| crystal | case | method | remark | result |
|---|---|---|---|---|
| the gas-phase oxidative addition Ru(cymene) + NH3 → RuH(cymene)(NH2) | cymene: p-cymene | ωB97M-V//ωB97X-D3(BJ) (ωB97X-V for some structures) | this method missed its lab check on transition metals' reaction enthalpies | reaction enthalpy at 298 K -163.7 kJ/mol; Gibbs energy of reaction at 100 °C and 1 bar -99.4 kJ/mol; Gibbs energy of reaction at 200 °C and 1 bar -82.0 kJ/mol; Gibbs energy of reaction at 300 °C and 1 bar -64.7 kJ/mol; Gibbs energy of reaction at 400 °C and 1 bar -47.6 kJ/mol |
| gas-phase reaction SiH2I2 → SiI2 + H2 | - | rev-vdW-DF2//PBE0-D3(BJ) | not checked against measurements | reaction enthalpy at 298 K 108.6 kJ/mol |
| the gas-phase reaction La(iPr-amd)3 + H2O → La(OH)(iPr-amd)2 + HiPr-amd | iPr-amd: N,N'-diisopropylacetamidinato | ωB97M-V//PBE0-D3(BJ) | not checked against measurements | reaction enthalpy at 298 K 26.9 kJ/mol; Gibbs energy of reaction at 298 K and 1 bar 2 kJ/mol; Gibbs energy of reaction at 500 K and 1 bar -16 kJ/mol; Gibbs energy of reaction at 700 K and 1 bar -34 kJ/mol |
| gas-phase oxidative addition of H2O to Ru(dmbd)(CO)2 to give RuH(dmbd)(OH)(CO)2 | dmbd: 2,3-dimethylbutadiene | PBE0-D3(BJ)//ωB97X-D3(BJ) | the same calculation in ωB97M-V missed its lab check on transition metals' reaction enthalpies; a species has a lower, rearranged form | reaction enthalpy at 298 K 20.7 kJ/mol |
| gas-phase reaction TiI3 → TiI2 + I | - | ωB97M(2)//PBE0-D3(BJ) | not checked against measurements | reaction enthalpy at 298 K 285.0 kJ/mol |
| gas-phase reaction GaH2(OH) → GaH + H2O | - | CCSD(T)//PBE0-D3(BJ) | not checked against measurements | reaction enthalpy at 298 K 121.3 kJ/mol |
| gas-phase reaction Al(C2H5)I2 → AlI2 + C2H5 | - | r²SCAN-D4//PBE0-D3(BJ) | not checked against measurements | reaction enthalpy at 298 K 279.7 kJ/mol |
| gas-phase reaction Ba(OiPr)2 → Ba(OH)(OiPr) + propene | - | PBE0-D3(BJ) | not checked against measurements | reaction enthalpy at 298 K 73.2 kJ/mol; reaction entropy at 298 K and 1 bar 178 J/(mol K) |
| the gas-phase ligand exchange Ti(N(CH3)2)3Cp + AlH3 → TiH(N(CH3)2)2Cp + AlH2(N(CH3)2) | - | PBE0-D3(BJ)//ωB97X-D3(BJ) | not checked against measurements | reaction enthalpy at 298 K -23.7 kJ/mol |
| gas-phase reaction Zr(tBu)(OMe)3 → ZrH(OMe)3 + Me2C=CH2 | - | PBE0-D3(BJ) | not checked against measurements | reaction enthalpy at 298 K 102.7 kJ/mol; reaction entropy at 298 K and 1 bar 168 J/(mol K) |
| gas-phase reaction InMe2(OiPr) → InMe2(OH) + propene | - | PBE0-D3(BJ) | not checked against measurements | reaction enthalpy at 298 K 66.9 kJ/mol; reaction entropy at 298 K and 1 bar 174 J/(mol K) |
| gas-phase reaction ZrH4 + H2O → ZrH3(OH) + H2 | - | r²SCAN-D4//PBE0-D3(BJ) | not checked against measurements | reaction enthalpy at 298 K -208.8 kJ/mol |
| gas-phase reaction Hf(OiPr)4 + H2O → Hf(OH)(OiPr)3 + iPrOH | - | PBE0-D3(BJ) | not checked against measurements | reaction enthalpy at 298 K 11.9 kJ/mol; reaction entropy at 298 K and 1 bar 44 J/(mol K) |
| gas-phase reaction SiCl3(CH2CH2CH3) + cyclo[OSiH2OSiH2OSiH2] → SiCl2(CH2CH2CH3)(OSiH2OSiH2OSiH2Cl) | second reactant: a molecular model of a siloxane ring of three Si; surface modeled: silica | r²SCAN-D4//ωB97X-D3(BJ) | not checked against measurements | reaction enthalpy at 298 K -44.5 kJ/mol |
| protonolysis reaction WOCl4(g) + H2O2(g) → WO(OOH)Cl3(g) + HCl(g) | - | PBE0-D3(BJ)//ωB97X-D3(BJ) | the same calculation in ωB97M-V missed its lab check on transition metals' reaction enthalpies | reaction enthalpy at 298 K -7.4 kJ/mol |
| gas-phase reaction AsH2(SiMe3) → AsH + SiHMe3 | - | PBE0-D3(BJ) | not checked against measurements | reaction enthalpy at 298 K 193.5 kJ/mol; reaction entropy at 298 K and 1 bar 135 J/(mol K) |
| the gas-phase reaction AlHI2 → AlI2 + H | - | rev-vdW-DF2//PBE0-D3(BJ) | not checked against measurements | reaction enthalpy at 298 K 320.7 kJ/mol |
| gas-phase reaction Si(CH3)3(OCH3) + Si(O)(OSiH3)2 → Si(CH3)3(OSi(OCH3)(OSiH3)2) | second reactant: a molecular model of a silanone, which is an Si=O; surface modeled: silica | ωB97M-V//ωB97X-D3(BJ) | not checked against measurements | reaction enthalpy at 298 K -327.8 kJ/mol; Gibbs energy of reaction at 100 °C and 1 bar -261.5 kJ/mol; Gibbs energy of reaction at 200 °C and 1 bar -242.5 kJ/mol; Gibbs energy of reaction at 300 °C and 1 bar -223.5 kJ/mol; Gibbs energy of reaction at 400 °C and 1 bar -204.4 kJ/mol |
| gas-phase reaction SbEt3 → SbHEt2 + C2H4 | - | PBE0-D3(BJ) | not checked against measurements | reaction enthalpy at 298 K 120.9 kJ/mol; reaction entropy at 298 K and 1 bar 163 J/(mol K) |
| gas-phase reaction Si(CH3)3(OC(CH3)(CHC(CH3)(O))) → Si(CH2)(CH3)(OC(CH3)(CHC(CH3)(O))) + CH4 | - | r²SCAN+rVV10//PBE0-D3(BJ) | not checked against measurements | reaction enthalpy at 298 K 111.9 kJ/mol |
| oxidative addition PtCl2(CO)2(g) + H2(g) → PtH2Cl2(CO)2(g) | - | CCSD(T)//ωB97X-D3(BJ) | the same calculation in ωB97M-V missed its lab check on transition metals' reaction enthalpies | reaction enthalpy at 298 K 72.8 kJ/mol |
| gas-phase reaction Sc(Me-amd)Cp2 → Sc(CH3)Cp2 + CH3NCNCH3 | Me-amd: N,N'-dimethylacetamidinate | r²SCAN+rVV10//PBE0-D3(BJ) | not checked against measurements | reaction enthalpy at 298 K 294.3 kJ/mol |
| gas-phase reaction AlH2(EtCp) → AlH2(CH3) + cyclo[C(CH2)CHCHCHCH] | - | ωB97M-V//PBE0-D3(BJ) | not checked against measurements | reaction enthalpy at 298 K 166.0 kJ/mol |
| the gas-phase reaction Rh(CH2CHCH2)(CO)2 → Rh(CO)2 + CH2CHCH2 | - | r²SCAN+rVV10//PBE0-D3(BJ) | not checked against measurements | reaction enthalpy at 298 K 314.1 kJ/mol |
| gas-phase ligand exchange between Al(C2H5)3 and AlH3 to form AlH(C2H5)2 and AlH2(C2H5) | - | PBE0-D3(BJ)//ωB97X-D3(BJ) | not checked against measurements | reaction enthalpy at 298 K -0.4 kJ/mol |
| the gas-phase reaction Al(CH3CH(CH2)CH3)2F → AlH(CH3CH(CH2)CH3)F + CH3C(CH2)CH3 | - | ωB97M-V//PBE0-D3(BJ) | this method missed its lab check | reaction enthalpy at 298 K 107.9 kJ/mol |
| the gas-phase reaction BH2(tBu) → BH + isobutane | - | r²SCAN-D4//PBE0-D3(BJ) | not checked against measurements; the program warned about an electronic state | reaction enthalpy at 298 K 365.6 kJ/mol |
| the gas-phase protolysis SiCl4 + HN(CH3)2 → SiCl3N(CH3)2 + HCl | - | PW6B95-D3(BJ)//ωB97X-D3(BJ) | - | reaction enthalpy at 298 K 10.8 kJ/mol |
| gas-phase reaction TeHEt → Te + C2H6 | - | ωB97M(2)//PBE0-D3(BJ) | not checked against measurements; spin-orbit coupling is treated only roughly | reaction enthalpy at 298 K 70.9 kJ/mol |
| gas-phase reaction CH3N(CH3)CHCH2 → CH3N(CH2)CHCH2 + H | - | ωB97M(2)//PBE0-D3(BJ) | not checked against measurements | reaction enthalpy at 298 K 380.0 kJ/mol |
| oxygen-transfer redox reaction MoO2I2(g) + CO(g) → MoOI2(g) + CO2(g) | - | r²SCAN-D4//ωB97X-D3(BJ) | the same calculation in ωB97M-V missed its lab check on transition metals' reaction enthalpies | reaction enthalpy at 298 K 48.6 kJ/mol |
| homogeneous gas-phase silylation step Pt(CH3)2(CO)2 + SiH4 → Pt(SiH3)(CH3)(CO)2 + CH4 | - | PW6B95-D3(BJ)//ωB97X-D3(BJ) | not checked against measurements | reaction enthalpy at 298 K -92.8 kJ/mol |